When Y3MnAl3SiGe (P-6) is calculated with TM (remark: doubtful: it includes the strain energy of another functional's geometry), the heat of formation is -0.69 eV atom⁻¹.

When TaNb2VN4 (P-6m2) is calculated with r2SCAN (remark: doubtful: it includes the strain energy of another functional's geometry), the heat of formation is -1.33 eV atom⁻¹.